We ran DD-r2SCANH with spin-orbit coupling on orthorhombic In2 P12 Zn15 (F222) and found that its difference between the lowest direct and fundamental band gaps (E_dir − E_g) in DD-r2SCANH is 0.00 eV.
We ran DD-r2SCANH with spin-orbit coupling on TiSeO4 (Pna21) and found that its difference between the lowest direct and fundamental band gaps (E_dir − E_g) in DD-r2SCANH is 0.00 eV.
We ran DD-r2SCANH with spin-orbit coupling on tetragonal Al2 As4 Si1 Zn1 (I-4) and found that its difference between the lowest direct and fundamental band gaps (E_dir − E_g) in DD-r2SCANH is 0.00 eV.
When wurtzite lithium chloride is calculated with DD-r2SCANH, the difference between the lowest direct and fundamental band gaps (E_dir − E_g) in DD-r2SCANH is 0.00 eV.
When cubic Au1 Cl6 Cs1 Ge2 (Pa-3) is calculated with DD-r2SCANH with spin-orbit coupling, the difference between the lowest direct and fundamental band gaps (E_dir − E_g) in DD-r2SCANH is 0.00 eV.
We ran DD-r2SCANH on Be4Al3Si5C7N3 (R3m) and found that its difference between the lowest direct and fundamental band gaps (E_dir − E_g) in DD-r2SCANH is 1.59 eV.
We ran DD-r2SCANH with spin-orbit coupling on monoclinic Cu2 Ga2 S1 Se3 (C2) and found that its difference between the lowest direct and fundamental band gaps (E_dir − E_g) in DD-r2SCANH is 0.00 eV.
We ran DD-r2SCANH with spin-orbit coupling on Tl3VO4 (Imm2) and found that its difference between the lowest direct and fundamental band gaps (E_dir − E_g) in DD-r2SCANH is 0.25 eV.
We ran DD-r2SCANH with spin-orbit coupling on trigonal Ga2 N2 O1 Zn1 (P3m1) and found that its difference between the lowest direct and fundamental band gaps (E_dir − E_g) in DD-r2SCANH is 0.00 eV.
We ran DD-r2SCANH with spin-orbit coupling on beta-silver monoiodide (P6_3mc) and found that its difference between the lowest direct and fundamental band gaps (E_dir − E_g) in DD-r2SCANH is 0.00 eV.
We ran DD-r2SCANH with spin-orbit coupling on trigonal Cu1 P3 Si2 (P3_1) and found that its difference between the lowest direct and fundamental band gaps (E_dir − E_g) in DD-r2SCANH is 0.31 eV.
When BeAl2Se4 (I-42m) is calculated with DD-r2SCANH with spin-orbit coupling, the difference between the lowest direct and fundamental band gaps (E_dir − E_g) in DD-r2SCANH is 0.00 eV.
We ran DD-r2SCANH with spin-orbit coupling on monoclinic As2 Ga12 Te13 Zn1 (Cm) and found that its difference between the lowest direct and fundamental band gaps (E_dir − E_g) in DD-r2SCANH is 0.12 eV.
We ran DD-r2SCANH with spin-orbit coupling on wurtzite ZnS (P63mc) and found that its difference between the lowest direct and fundamental band gaps (E_dir − E_g) in DD-r2SCANH is 0.00 eV.
We ran DD-r2SCANH with spin-orbit coupling on trigonal K1 Se1 Tl1 (P3m1) and found that its difference between the lowest direct and fundamental band gaps (E_dir − E_g) in DD-r2SCANH is 0.12 eV.
We ran DD-r2SCANH with spin-orbit coupling on InPSe2S2 (C2/m) and found that its difference between the lowest direct and fundamental band gaps (E_dir − E_g) in DD-r2SCANH is 0.15 eV.
We ran DD-r2SCANH with spin-orbit coupling on chalcopyrite zinc silicon diarsenide and found that its difference between the lowest direct and fundamental band gaps (E_dir − E_g) in DD-r2SCANH is 0.00 eV.
When monoclinic Ca1 Co2 Ni1 O6 (C2/m) is calculated with DD-r2SCANH, the difference between the lowest direct and fundamental band gaps (E_dir − E_g) in DD-r2SCANH is 0.07 eV.
We ran DD-r2SCANH with spin-orbit coupling on Ga4Te3Se3 (P1) and found that its difference between the lowest direct and fundamental band gaps (E_dir − E_g) in DD-r2SCANH is 0.02 eV.
We ran DD-r2SCANH on quartz-type boron orthophosphate and found that its difference between the lowest direct and fundamental band gaps (E_dir − E_g) in DD-r2SCANH is 0.15 eV.
We ran DD-r2SCANH with spin-orbit coupling on orthorhombic CsVO3 (cesium vanadium trioxide) (Pbcm) and found that its difference between the lowest direct and fundamental band gaps (E_dir − E_g) in DD-r2SCANH is 0.03 eV.
When hexagonal Mo1 Se1 Te1 (P6_3mc) is calculated with DD-r2SCANH with spin-orbit coupling, the difference between the lowest direct and fundamental band gaps (E_dir − E_g) in DD-r2SCANH is 0.39 eV.
We ran DD-r2SCANH with spin-orbit coupling on tetragonal Cd2 Ge1 P4 Si1 (I-4) and found that its difference between the lowest direct and fundamental band gaps (E_dir − E_g) in DD-r2SCANH is 0.04 eV.
We ran DD-r2SCANH with spin-orbit coupling on beta-NaFeO2-type cadmium germanium nitride and found that its difference between the lowest direct and fundamental band gaps (E_dir − E_g) in DD-r2SCANH is 0.00 eV.